Computed values

a-SiO2 with an OH site density of 4.1 sites/nm², reaction O-H* + Ru(cymene)(chd) → O-Ru(cymene)(chd·H)* (Ru(cymene)(chd) = (1,3-cyclohexadiene)(p-cymene)ruthenium), 1.45 nm² cell, gas at 10 Pa by transition-state theory on optB88-vdW//r2SCAN+rVV10 (remark: r2SCAN+rVV10 missed its lab check on sticking probabilities; a lower path may exist; one patch of a glass that a learned potential made; the saddle may be that of another motion; the slab has a lower form) -> Arrhenius activation energy of the reaction from the adsorbed state (250 °C) 0.59 eV, log10 of the rate constant of the reaction from the adsorbed state in s⁻¹ (250 °C) 6.3, log10 of the reverse rate constant in s⁻¹ (250 °C) 8.3, log10 of the forward rate per site in s⁻¹, ignoring the reverse reaction (250 °C) 4.1
bare Cu(111), reaction Ru(tmm)(CO)3 → Ru(tmm)(CO)2* + CO* (Ru(tmm)(CO)3 = tricarbonyl(trimethylenemethane)ruthenium) at a full inhibitor layer of ethanol (bound by EtOH → C2H5O* + ½ H2; 4.7 per nm²), 1.48 nm² cell, gas at 10 Pa by transition-state theory on rev-vdW-DF2//r2SCAN+rVV10 (remark: not checked against measurements; the inhibitors move aside, over an unknown barrier; the top may be a constrained point on the way into the layer; with estimated vibrations) -> Arrhenius activation energy of the reaction from the adsorbed state (250 °C) 1.46 eV, log10 of the rate constant of the reaction from the adsorbed state in s⁻¹ (250 °C) -1.0, log10 of the reverse rate constant in s⁻¹ (250 °C) 8.2, log10 of the forward rate per site in s⁻¹, ignoring the reverse reaction (250 °C) -12.6
amorphous Si3N4 with 4.3 NH2 and 4.3 NH per nm², reaction aniline → NHPh* + H* (by N-H scission, opening one of the surface's Si-N bonds), 1.16 nm² cell, gas at 10 Pa by transition-state theory on optB88-vdW//r2SCAN+rVV10 (remark: r2SCAN+rVV10 missed its lab check on sticking probabilities; its edge-sharing tetrahedra may be unusually reactive; one patch of a glass that a learned potential made; the adsorbed and transition states count from slightly different forms of the surface; the slab has a lower form) -> Arrhenius activation energy of the reaction from the adsorbed state (250 °C) 1.48 eV, log10 of the rate constant of the reaction from the adsorbed state in s⁻¹ (250 °C) -2.4, log10 of the forward rate per site in s⁻¹, ignoring the reverse reaction (250 °C) -6.8
clean W(110) surface, reaction Ta(NMe2)5 → Ta(NMe2)4* + NMe2* (Ta(NMe2)5 = pentakis(dimethylamido)tantalum) at a full inhibitor layer of acetylacetone (enol) (bound by Hacac → C5H7O2* + ½ H2; 2.7 per nm²), less one molecule per cell,, 1.48 nm² cell, gas at 10 Pa by transition-state theory on rev-vdW-DF2//r2SCAN+rVV10 (remark: not checked against measurements; with estimated vibrations) -> Arrhenius activation energy of the reaction from the adsorbed state (250 °C) 1.29 eV, log10 of the rate constant of the reaction from the adsorbed state in s⁻¹ (250 °C) -2.9, log10 of the forward rate per site in s⁻¹, ignoring the reverse reaction (250 °C) -10.8
amorphous Al2O3 with 7.2 OH per nm², reaction O-H* + MoCl5 → O-MoCl4* + HCl at a full inhibitor layer of CF3COOH (bound by CF3COOH + OH* → C2O2F3* + H2O; 3.6 per nm²), 1.11 nm² cell, gas at 10 Pa by transition-state theory on HSE06-D3(BJ)//r2SCAN+rVV10 (remark: not checked against measurements; one patch of a glass that a learned potential made; the slab has a lower form; with estimated vibrations) -> Arrhenius activation energy of the reaction from the adsorbed state (400 °C) 2.13 eV, log10 of the rate constant of the reaction from the adsorbed state in s⁻¹ (400 °C) -2.7, log10 of the reverse rate constant in s⁻¹ (400 °C) 4.6, log10 of the reaction probability per collision (400 °C) -17.2
clean Ru(0001) surface, reaction Ru(cymene)(chd) → C16H21Ru* + H* (by C-H scission; Ru(cymene)(chd) = (1,3-cyclohexadiene)(p-cymene)ruthenium) at a full inhibitor layer of (dimethylamino)trimethylsilane (bound by SiMe3(NMe2) → SiC5H14N* + ½ H2; 1.9 per nm²), 1.57 nm² cell, gas at 10 Pa by transition-state theory on optB88-vdW//r2SCAN+rVV10 (remark: not checked against measurements; the inhibitors move aside, over an unknown barrier; with estimated vibrations) -> Arrhenius activation energy of the reaction from the adsorbed state (250 °C) 1.52 eV, log10 of the rate constant of the reaction from the adsorbed state in s⁻¹ (250 °C) -2.3, log10 of the reverse rate constant in s⁻¹ (250 °C) 11.6, log10 of the reaction probability per collision (250 °C) -15.1
amorphous HfO2 with 6.7 OH per nm², reaction O-H* + HfCp(NMe2)3 → O-Hf(C5H5)(NMe2)2* + HNMe2 (HfCp(NMe2)3 = (cyclopentadienyl)tris(dimethylamido)hafnium) at a full inhibitor layer of 2,2,6,6-tetramethyl-3,5-heptanedione (enol) (bound by Hthd + OH* → C11H19O2* + H2O; 1.7 per nm²), less one molecule per cell,, 1.19 nm² cell, gas at 10 Pa by transition-state theory on rev-vdW-DF2//r2SCAN+rVV10 (remark: not checked against measurements; one patch of a glass that a learned potential made; with estimated vibrations) -> Arrhenius activation energy of the reaction from the adsorbed state (250 °C) 0.32 eV, log10 of the rate constant of the reaction from the adsorbed state in s⁻¹ (250 °C) 7.9, log10 of the reverse rate constant in s⁻¹ (250 °C) 10.6, log10 of the reaction probability per collision (250 °C) -3.6
clean TiN(100), reaction [C2H2N3]* + Ru(tmm)(CO)3 → [C2H2N3]Ru(tmm)(CO)2* + CO (Ru(tmm)(CO)3 = tricarbonyl(trimethylenemethane)ruthenium) at a full inhibitor layer of 1,2,4-triazole (bound by triazole → C2H2N3* + ½ H2; 5.6 per nm²), 1.78 nm² cell, gas at 10 Pa by transition-state theory on rev-vdW-DF2//r2SCAN+rVV10 (remark: not checked against measurements; its electronic state is in doubt; with estimated vibrations) -> Arrhenius activation energy of the reaction from the adsorbed state (250 °C) 1.16 eV, log10 of the rate constant of the reaction from the adsorbed state in s⁻¹ (250 °C) 0.2, log10 of the reverse rate constant in s⁻¹ (250 °C) 7.9, log10 of the reaction probability per collision (250 °C) -13.3